First-principles data

At the r2SCAN level, Si-site Mg at the symmetric tilt grain boundary with (112) boundary plane and [1-10] tilt axis in C11b MoSi2 (substituting on the most open Si site, one solute atom per 0.82 nm²) (remark: not checked against measurements) shows an impurity segregation energy with respect to a substitutional lattice site in bulk MoSi2 (negative if bound) of -0.27 eV.
According to ωB97M-V//ωB97X-D3(BJ), the gas-phase dissociation SnCl2(NMe2)2⁻ → SnCl(NMe2)2 + Cl⁻ (remark: not checked against measurements) has a reaction energy for dissociation at 0 K of 1.70 eV.
At the r2SCAN+rVV10 level, the reaction SiMe2(tBu)(NMe2) → C8H20NSi* + H* (by C-H scission; SiMe2(tBu)(NMe2) = (tert-butyl)(dimethylamino)dimethylsilane) on clean Cu(111) surface (0.88 nm² cell) (remark: not checked against measurements) shows a reaction energy to the adsorbed products, relative to the separated reactants of -0.26 eV.
At the r2SCAN level, an O atom (bonded to 2 In and 2 Ga; 3.54 Å from the defect) at interstitial H (charge -1; as a hydroxyl; nearest metals Ga at 2.4 Å, Zn at 2.5 Å, In at 2.6 Å, Zn at 2.7 Å and Ga at 3.1 Å) in amorphous InGaZnO_x (In/Ga/Zn molar ratio 2/1/1) (remark: such values missed their lab check; a learned potential made the glass; metals trap two of the electrons, and in HSE06 such forms are almost never as stable as charge +1; includes a lasting rearrangement of the glass) shows a C_Q (e²qQ/h) of ¹⁷O of 2.09 MHz and an EFG asymmetry parameter η of 0.72.
According to rev-vdW-DF2 on r2SCAN+rVV10 geometries, one Ru atom on free-standing graphene with a trivacancy (remark: the same calculation in r2SCAN+rVV10 missed its lab check) has an E_ads at the most favorable site, referenced to the isolated atom, positive for binding of 8.56 eV, a relative energy of the permeation transition state (reference: isolated atom) of -8.04 eV, an energy change from an adatom on the pristine sheet to the most stable site of -6.73 eV and a transition-state energy of through-layer migration, adatom on the pristine layer as reference of -6.22 eV.
According to optB88-vdW//rev-vdW-DF2, the reaction Al(CH3CH(CH2)CH3)3Cl* + Ti(CH3)Cl2* → Al(CH3CH(CH2)CH3)2Cl* + Ti(CH3CH(CH2)CH3)(CH3)Cl2* on Al-terminated γ-TiAl(110) (remark: the same calculation in rev-vdW-DF2 missed its lab check) has an activation barrier with respect to the separately adsorbed reactants of 0.88 eV.
According to r2SCAN, layered hexagonal AlN alloyed with Er (41.7% of the cation sublattice), flat layers imposed (stress-free, one quasi-random Al28Er20N48 cell) (remark: not checked against measurements) has an a lattice parameter of 3.579 Å and a unit-cell parameter c of 4.591 Å.
At the HSE06 level, the oxygen vacancy (V_{O}) in monoclinic ZrO2 (P2_1/c) (charge -1, spin 1/2, on the O site with 4 Zr at a mean 2.21 Å, about C1 symmetry, nucleus: O with 3 Zr at 2.05 to 2.14 Å, 5.2 Å from the atom with the most spin) shows a ¹⁷O A-tensor eigenvalue of smallest magnitude of -5.57 MHz, an intermediate-magnitude principal value of the ¹⁷O hyperfine tensor of -5.65 MHz, a ¹⁷O principal hyperfine coupling constant (largest in magnitude) of -7.42 MHz and a core correction A1c to the ¹⁷O Fermi-contact hyperfine coupling of 0.26 MHz.